* Ag₂SnTeSe₂ (No. 36), (100)-oriented surface, AgSe-terminated, with SnTe beneath: r2SCAN+rVV10 outer atoms move out from slab middle (Se) 0.05 Å, outer atoms move out from slab middle (Ag) -0.62 Å
* BaCo2(AsO4)2 (R-3), neutral As vacancy, As-rich: r2SCAN+U formation energy 7.94 eV
* epsilon-Cu₃Sn (No. 63), isolated Al solute atom: DFT (r2SCAN) (remark: it replaces Sn) heat of solution at saturation 0.05 eV, change of volume -7.6 Å³ per solute atom
* La₂Si₂O₇ (No. 12), europium at the lanthanum position: hybrid DFT (HSE06) transition level above valence band (0/-1) 4.00 eV, transition level below conduction band (0/-1) 2.22 eV
* Mg(NO₃)₂ (No. 205), (110)-oriented surface, terminated by a half layer of O, with a half layer of O and NO beneath, from the bulk band edges: DFT (r2SCAN) ionization energy 8.48 eV
* hexagonal La₂O₃ (No. 164), complex formed by germanium at the lanthanum position and nitrogen at the oxygen position: PBE0 transition level above valence band (+3/+2) 2.18 eV, transition level above valence band (+2/0) 2.45 eV
* Co₂FeSi (No. 225), (111)-oriented surface, terminated by a half layer of Fe, with Co beneath: DFT (r2SCAN) work function 3.99 eV
* wurtzite ZnO (P63mc), Si on Zn's site next to a vacancy of Zn: DFT (r2SCAN) transition level above valence band (+2/+1) -0.46 eV, transition level above valence band (+1/0) -0.02 eV